Nb4C3Si in P6_3/mmc, [0001] axis strained uniaxially by -2% / DFT (r2SCAN) (remark: doubtful) / density of states within about 0.4 eV of the Fermi level 0.349 states/eV per atom / energy relative to the unstrained cell 4.580 meV/atom